DFT results

Crystal & Case & Theory & Remark & Thermodynamic energy threshold E$_{thr}$ at 0 K [eV] \\
\hline
gas-phase dissociative electron attachment e⁻ + GaMe(AsH3) → Ga(AsH3) + CH3⁻ & - & PBE0-D3(BJ)//ωB97X-D3(BJ) & not checked against measurements & 2.56 \\
gas-phase dissociative electron attachment e⁻ + BCl2(OPh) → BCl2⁻ + OPh & - & ωB97M-V//ωB97X-D3(BJ) & not checked against measurements & 3.57 \\
dissociative electron attachment to gas-phase BiF yielding F⁻ and Bi & - & ωB97M-V//ωB97X-D3(BJ) & not checked against measurements & 0.62 \\
gas-phase dissociative electron attachment e⁻ + GaBr3(py) → GaBr2(py)⁻ (as loosely held pieces) + Br & py: pyridine & ωB97M-V//ωB97X-D3(BJ) & not checked against measurements & 1.22 \\
the gas-phase dissociative ionization e⁻ + Hf(CF3)(OMe)3 → Hf(CF3)(OMe)2⁺ (rearranged) + OCH3 + 2 e⁻ & - & r2SCAN-D4//ωB97X-D3(BJ) & not checked against measurements & 10.08 \\
dissociative attachment process e + BOCl → O⁻ + BCl in the gas phase & - & CCSD(T)//ωB97X-D3(BJ) & not checked against measurements & 6.67 \\
gas-phase dissociative electron attachment e⁻ + IrCp(OH2) → IrCp⁻ + H2O & - & ωB97M-V//ωB97X-D3(BJ) & not checked against measurements; a ground state's spin is unsure & -0.18 \\
gas-phase dissociative ionization e⁻ + SnMe3(NC4H8) → SnMe2(NC4H8)⁺ + CH3 + 2 e⁻ & ligand: pyrrolidino & B2GP-PLYP-D3(BJ)//ωB97X-D3(BJ) & not checked against measurements & 8.60 \\
gas-phase ion-pair formation e⁻ + Hf(CH2Ph)Cl3 → HfCl3⁻ + CH2Ph⁺ + e⁻ & - & B2GP-PLYP-D3(BJ)//ωB97X-D3(BJ) & not checked against measurements & 8.94 \\
the gas-phase dissociative ionization e⁻ + HfFCl → HfF + Cl⁺ + 2 e⁻ & - & CCSD(T)//ωB97X-D3(BJ) & not checked against measurements; spin-contaminated & 17.87 \\
dissociative electron attachment to gas-phase PH(NH$_2$) yielding P(NH$_2$)⁻ + H & - & r2SCAN-D4//ωB97X-D3(BJ) & not checked against measurements; a structure keeps a stray imaginary mode & 2.67 \\
gas-phase dissociative ionization e⁻ + SiH(OMe) → Si(OMe)⁺ + H + 2 e⁻ & - & r2SCAN-D4//ωB97X-D3(BJ) & not checked against measurements & 9.41 \\
the gas-phase dissociative electron attachment e⁻ + PtF → Pt + F⁻ & - & B2GP-PLYP-D3(BJ)//ωB97X-D3(BJ) & not checked against measurements; a ground state's spin is unsure & 0.07 \\
the gas-phase dissociative ionization e⁻ + HfOF → HfF⁺ + O + 2 e⁻ & - & B2GP-PLYP-D3(BJ)//ωB97X-D3(BJ) & not checked against measurements & 14.54 \\
gas-phase ion-pair formation e⁻ + ZnMe(SMe) → Zn(SMe)⁺ + CH3⁻ + e⁻ & - & PBE0-D3(BJ)//ωB97X-D3(BJ) & not checked against measurements & 10.86 \\
Cl-loss channel forming Mn(CO)2⁻ in DEA to gaseous MnCl(CO)2 & - & ωB97M-V//ωB97X-D3(BJ) & not checked against measurements; a ground state's spin is unsure; spin-contaminated & 3.81 \\
gas-phase dissociative electron attachment e⁻ + 1-C4H8 → CH2CHCH2CH2 + H⁻ & parent molecule: 1-butene & ωB97M-V//ωB97X-D3(BJ) & not checked against measurements & 3.53 \\
ion-pair production in the gas phase (e + ZnCl(OH) → Zn(OH)⁺ + Cl⁻ + e) & - & PBE0-D3(BJ)//ωB97X-D3(BJ) & not checked against measurements & 9.62 \\
the gas-phase dissociative ionization e⁻ + HfCp → Hf + Cp⁺ + 2 e⁻ & - & r2SCAN-D4//ωB97X-D3(BJ) & not checked against measurements; an atom's spin-orbit lowering may be too small & 12.45 \\
gas-phase dissociative electron attachment e⁻ + As(NMe2) → As + NMe2⁻ & - & r2SCAN-D4//ωB97X-D3(BJ) & not checked against measurements; a ground state's spin is unsure & 1.75 \\
gas-phase electron-impact dissociative ionization TiO(OH) + e⁻ → OH⁺ + TiO + 2e⁻ & - & ωB97M-V//ωB97X-D3(BJ) & not checked against measurements & 17.66 \\
the gas-phase dissociative electron attachment e⁻ + Ti(NMe2) → Ti⁻ + NMe2 & - & ωB97M-V//ωB97X-D3(BJ) & not checked against measurements; a ground state's spin is unsure & 2.63 \\
gas-phase dissociative ionization e⁻ + InH2(OMe) → InH(OMe) + H⁺ + 2 e⁻ & - & B2GP-PLYP-D3(BJ)//ωB97X-D3(BJ) & not checked against measurements & 16.42 \\
the gas-phase dissociative ionization e⁻ + ZrCpCl2 → ZrCl2 + Cp⁺ + 2 e⁻ & - & B2GP-PLYP-D3(BJ)//ωB97X-D3(BJ) & not checked against measurements & 13.12 \\